Crystal & Space group & Functional & Result \\
\hline
NaCuIn₂Se₂Te₂ & C2, #5 & DFT-LDA & conduction-band effective mass 0.06 m_e \\
SbCl5 & P63/mmc & r2SCAN+D3(BJ) & calculated smallest valence-to-conduction band gap at the same k-point 1.973 eV \\